Computed values

[SevenNet-l3i5 (machine-learned potential)] BaSrRu₂O₆ (barium strontium ruthenium oxide) in P6₃/mmc (remark: doubtful: the cell and its end members may not have kept one structure): excess enthalpy over a mechanical mixture of P63/mmc BaRuO₃ and P63/mmc SrRuO₃ = -2.657 meV atom⁻¹